Computed values

Crystal	Symmetry	Method	Calculated electronic band gap [eV]
LaCuS2	P3m1	HSE06 hybrid DFT	2.72